First-principles data

Task: estimate the r2SCAN+rVV10 with HSE06 band edges result for the monoclinic ZnV2O6 (001)/TiO2 (101) [P42/mnm] interface.
Answer: Ev(ZnV2O6) - Ev(TiO2) -1.18 eV and Ec(ZnV2O6) - Ec(TiO2) -0.97 eV